Simulation summary

Task: estimate the rev-vdW-DF2 with HSE06 band edges result for Sb on B's site in BN in F-43m (with the pure elements as reservoirs) (remark: not converged with the cell's size; an unsure finite-size correction; not checked against measurements).
Answer: formation energy for E_F in the middle of the band gap 14.08 eV and favored charge state for the Fermi level at the gap center 2 e

Q: What does hybrid DFT (HSE06) give for Sb_Ti in rhombohedral PZT 50/50 (Pb₂ZrTiO₆) in #160 (chemical potentials referenced to the elemental phases) (remark: a hybrid suits this metal reservoir poorly; not checked against measurements)?
A: The formation energy for E_F in the middle of the band gap is 5.29 eV, the favored charge state for the Fermi level at the gap center is 1 e and the formation energy E_f of the defect with charge +1 for a Fermi level at the top of the valence band is 3.32 eV.

Task: estimate the r2SCAN with HSE06 band edges result for Sb_Ga in CuAu-ordered GaAlAs₂ in #115 (ordered alloy, under the most favorable growth conditions for the defect, Δμ_Sb = 0 eV and Δμ_Ga = -0.9 eV relative to the elemental phases) (remark: not checked against measurements).
Answer: formation energy for E_F in the middle of the band gap 1.56 eV

Task: estimate the r2SCAN with HSE06 band edges result for K_Si in α-silicon nitride (Wyckoff position 6c, 4-fold coordinated by N, mean distance 1.74 Å, elemental reservoirs) (remark: not converged with the cell's size; not checked against measurements).
Answer: formation energy for E_F in the middle of the band gap 6.83 eV and favored charge state for the Fermi level at the gap center -1 e

Q: What does r2SCAN with HSE06 band edges give for Mn_Si in 3C-silicon carbide (chemical potentials referenced to the elemental phases) (remark: not checked against measurements)?
A: The formation energy for E_F in the middle of the band gap is 2.38 eV and the favored charge state for the Fermi level at the gap center is 1 e.

Q: What does hybrid DFT (HSE06) give for Li_Al in zinc-blende aluminum arsenide (chemical potentials referenced to the elemental phases) (remark: not checked against measurements)?
A: The formation energy for E_F in the middle of the band gap is 1.61 eV, the favored charge state for the Fermi level at the gap center is -2 e, the formation energy E_f of the defect with charge -1 for a Fermi level at the top of the valence band is 3.00 eV and the formation energy E_f of the defect with charge -2 for a Fermi level at the top of the valence band is 3.70 eV.

Q: What does hybrid DFT (HSE06) give for Ga_Y in YAG garnet (chemical potentials referenced to the elemental phases) (remark: a hybrid suits this metal reservoir poorly; not checked against measurements)?
A: The formation energy for E_F in the middle of the band gap is 6.47 eV, the favored charge state for the Fermi level at the gap center is 0.00 e, the formation energy E_f of the defect with charge +3 for a Fermi level at the top of the valence band is 5.04 eV, the formation energy E_f of the defect with charge +2 for a Fermi level at the top of the valence band is 5.09 eV, the formation energy E_f of the defect with charge +1 for a Fermi level at the top of the valence band is 5.65 eV and the formation energy E_f of the defect with charge 0 for a Fermi level at the top of the valence band is 6.47 eV.

Q: What does rev-vdW-DF2 with HSE06 band edges give for interstitial O in rutile MgF2 in P42/mnm (with the pure elements as reservoirs) (remark: a lower state may be missing; not checked against measurements)?
A: The formation energy for E_F in the middle of the band gap is 3.48 eV and the favored charge state for the Fermi level at the gap center is 0.00 e.

Q: What does r2SCAN with HSE06 band edges give for La_Li in ferroelectric lithium niobate (chemical potentials referenced to the elemental phases) (remark: not checked against measurements)?
A: The formation energy for E_F in the middle of the band gap is -4.00 eV and the favored charge state for the Fermi level at the gap center is 2 e.

Q: What does r2SCAN+rVV10 with HSE06 band edges give for Cl_Te in rhombohedral bismuth telluride (Wyckoff site 3a, coordination number 6 with Bi ligands, mean distance 3.27 Å, each chemical potential equal to the energy per atom of the pure element) (remark: not checked against measurements)?
A: The formation energy for E_F in the middle of the band gap is -1.16 eV and the favored charge state for the Fermi level at the gap center is 1 e.

Task: estimate the rev-vdW-DF2 with HSE06 band edges result for Sn on Ti's site in tetragonal PbTiO3 in P4mm (with the pure elements as reservoirs) (remark: not checked against measurements).
Answer: formation energy for E_F in the middle of the band gap 4.96 eV and favored charge state for the Fermi level at the gap center 0.00 e

Task: estimate the rev-vdW-DF2 with HSE06 band edges result for Be_Al in monoclinic Al7 In1 N8 in #8 (ordered alloy, 4b site with 4 N nearest neighbors at an average distance of 1.89 Å, chemical potentials set to those of the pure elements) (remark: not checked against measurements).
Answer: formation energy for E_F in the middle of the band gap 1.88 eV and favored charge state for the Fermi level at the gap center -1 e

Q: What does hybrid DFT (HSE06) give for Alᵢ in tetragonal zinc orthostannate (Zn₂SnO₄) in #91 (chemical potentials referenced to the elemental phases) (remark: a lower state may be missing; the guest may have taken a host atom's site; not checked against measurements)?
A: The formation energy for E_F in the middle of the band gap is -4.78 eV, the favored charge state for the Fermi level at the gap center is 3 e and the formation energy E_f of the defect with charge +3 for a Fermi level at the top of the valence band is -9.78 eV.

Q: What does r2SCAN with HSE06 band edges give for Na on Ga's site in zinc-blende GaP in F-43m (with the pure elements as reservoirs) (remark: not checked against measurements)?
A: The formation energy for E_F in the middle of the band gap is 2.46 eV and the favored charge state for the Fermi level at the gap center is -2 e.

Task: estimate the hybrid DFT (HSE06) result for Clᵢ in rhombohedral aluminum fluoride (chemical potentials referenced to the elemental phases) (remark: a lower state may be missing; the guest may have taken a host atom's site; not checked against measurements).
Answer: formation energy for E_F in the middle of the band gap 4.96 eV, favored charge state for the Fermi level at the gap center -1 e, formation energy E_f of the defect with charge +3 for a Fermi level at the top of the valence band -1.07 eV and formation energy E_f of the defect with charge -1 for a Fermi level at the top of the valence band 10.22 eV

Task: estimate the rev-vdW-DF2 with HSE06 band edges result for Se_Te in rhombohedral germanium telluride (chemical potentials referenced to the elemental phases) (remark: not checked against measurements).
Answer: formation energy for E_F in the middle of the band gap -0.27 eV and favored charge state for the Fermi level at the gap center 0.00 e

Task: estimate the hybrid DFT (HSE06) result for Crᵢ in sapphire (alumina) (chemical potentials referenced to the elemental phases) (remark: a lower state may be missing; a hybrid suits this metal reservoir poorly; not checked against measurements).
Answer: formation energy for E_F in the middle of the band gap 4.77 eV, favored charge state for the Fermi level at the gap center 2 e, formation energy E_f of the defect with charge +2 for a Fermi level at the top of the valence band -3.34 eV, formation energy E_f of the defect with charge +1 for a Fermi level at the top of the valence band 2.37 eV and formation energy E_f of the defect with charge 0 for a Fermi level at the top of the valence band 9.42 eV

Task: estimate the r2SCAN+rVV10 with HSE06 band edges result for B_Mo in 2H-molybdenum diselenide (chemical potentials referenced to the elemental phases) (remark: a lower state may be missing; not checked against measurements).
Answer: formation energy for E_F in the middle of the band gap 4.87 eV and favored charge state for the Fermi level at the gap center -1 e

Task: estimate the hybrid DFT (HSE06) result for P_W in monoclinic tungsten trioxide (WO₃) in #14 (chemical potentials referenced to the elemental phases) (remark: a hybrid suits this metal reservoir poorly; not checked against measurements).
Answer: formation energy for E_F in the middle of the band gap 3.19 eV, favored charge state for the Fermi level at the gap center 2 e, formation energy E_f of the defect with charge +3 for a Fermi level at the top of the valence band -0.87 eV, formation energy E_f of the defect with charge +2 for a Fermi level at the top of the valence band 0.08 eV, formation energy E_f of the defect with charge +1 for a Fermi level at the top of the valence band 1.83 eV and formation energy E_f of the defect with charge -1 for a Fermi level at the top of the valence band 5.34 eV

Q: What does rev-vdW-DF2 with HSE06 band edges give for interstitial C in CaF2 in Fm-3m (with the pure elements as reservoirs) (remark: a lower state may be missing; not checked against measurements)?
A: The formation energy for E_F in the middle of the band gap is 7.81 eV and the favored charge state for the Fermi level at the gap center is 1 e.

Task: estimate the r2SCAN with HSE06 band edges result for Ce_Zr in tetragonal zirconia (ZrO₂) in #137 (chemical potentials referenced to the elemental phases) (remark: not checked against measurements).
Answer: formation energy for E_F in the middle of the band gap 0.51 eV and favored charge state for the Fermi level at the gap center 0.00 e

Q: What does r2SCAN with HSE06 band edges give for As_C in cubic diamond (carbon) (chemical potentials referenced to the elemental phases) (remark: not converged with the cell's size; not checked against measurements)?
A: The formation energy for E_F in the middle of the band gap is 8.44 eV and the favored charge state for the Fermi level at the gap center is 1 e.

Task: estimate the rev-vdW-DF2 with HSE06 band edges result for Hf_Sc in cubic scandium oxide in #206 (substitutional on Wyckoff site 24d with 6 oxygen atoms around it at a mean 2.12 Å, each species in equilibrium with its pure element) (remark: not checked against measurements).
Answer: formation energy for E_F in the middle of the band gap -0.27 eV and favored charge state for the Fermi level at the gap center 1 e

Task: estimate the r2SCAN with HSE06 band edges result for In_Zr in triclinic HZO (HfZrO₄) in #2 (ordered alloy, elemental reference states for all atomic chemical potentials) (remark: not checked against measurements).
Answer: formation energy for E_F in the middle of the band gap 6.30 eV and favored charge state for the Fermi level at the gap center -1 e

Q: What does r2SCAN with HSE06 band edges give for P_Si in zinc-blende GeSi (chemical potentials referenced to the elemental phases) (remark: not checked against measurements)?
A: The formation energy for E_F in the middle of the band gap is 0.31 eV and the favored charge state for the Fermi level at the gap center is 1 e.

Task: estimate the rev-vdW-DF2 with HSE06 band edges result for interstitial Cr in anatase TiO2 in I41/amd (with the pure elements as reservoirs) (remark: a lower state may be missing; not checked against measurements).
Answer: formation energy for E_F in the middle of the band gap -4.30 eV and favored charge state for the Fermi level at the gap center 4 e

Task: estimate the rev-vdW-DF2 with HSE06 band edges result for In_Mo in molybdenite (molybdenum disulfide) in #194 (chemical potentials referenced to the elemental phases) (remark: a lower state may be missing; not checked against measurements).
Answer: formation energy for E_F in the middle of the band gap 4.90 eV and favored charge state for the Fermi level at the gap center -1 e

Q: What does rev-vdW-DF2 with HSE06 band edges give for Si_Sb in alpha-antimony telluride (chemical potentials referenced to the elemental phases) (remark: an unsure finite-size correction; not checked against measurements)?
A: The formation energy for E_F in the middle of the band gap is 0.46 eV and the favored charge state for the Fermi level at the gap center is -1 e.

Q: What does hybrid DFT (HSE06) give for P on Y's site in cubic Y2O3 in Ia-3 (on the 24d site with 6 O neighbours at a mean 2.28 Å, with the pure elements as reservoirs) (remark: a hybrid suits this metal reservoir poorly; not checked against measurements)?
A: The formation energy for E_F in the middle of the band gap is 4.96 eV, the favored charge state for the Fermi level at the gap center is 2 e, the formation energy E_f of the defect with charge +2 for a Fermi level at the top of the valence band is -0.69 eV and the formation energy E_f of the defect with charge 0 for a Fermi level at the top of the valence band is 6.89 eV.

Task: estimate the r2SCAN with HSE06 band edges result for B_Ce in fluorite ceria (chemical potentials referenced to the elemental phases) (remark: not checked against measurements).
Answer: formation energy for E_F in the middle of the band gap 7.59 eV and favored charge state for the Fermi level at the gap center -1 e

Task: estimate the r2SCAN+rVV10 with HSE06 band edges result for interstitial O in In3AlAs4 in P-43m (an ordered alloy, with the pure elements as reservoirs) (remark: a lower state may be missing; not checked against measurements).
Answer: formation energy for E_F in the middle of the band gap -1.88 eV and favored charge state for the Fermi level at the gap center 0.00 e

Task: estimate the hybrid DFT (HSE06) result for Mgᵢ in zinc-blende indium arsenide in #216 (chemical potentials referenced to the elemental phases) (remark: a lower state may be missing; not checked against measurements).
Answer: formation energy for E_F in the middle of the band gap -0.44 eV, favored charge state for the Fermi level at the gap center 2 e and formation energy E_f of the defect with charge +2 for a Fermi level at the top of the valence band -0.87 eV